Task: estimate the SevenNet-0 (machine-learned potential) result for L12 Pt3Cr.
Answer: E_form -0.3 eV/atom

Task: estimate the PBEsol result for a substitutional Te impurity at the S site (Te_S) (site 4 of 5) in Zn6Hg2S5Se3 [P3m1, #156] (1/15 substitution).
Answer: substitutional energy 0.9 eV

Task: estimate the HSE06 result for a neutral N interstitial defect (N_i) in Pt3IrCa2Si4 [P-4m2, #115] (vs. pure elements, 30 atoms/cell) (remark: doubtful: it includes the strain energy of another functional's geometry).
Answer: ΔEf 1.2 eV

Q: What does r²SCAN give for HfCo2Ni2Ga3 [P-4m2]?
A: The density is 10.23 g cm⁻³, the average distance from each atom to its closest neighbor is 2.511 angstrom, the average nearest-neighbor distance around Co (CN = 14) is 2.711 angstrom and the average nearest-neighbor distance around Ni (CN = 14) is 2.711 angstrom.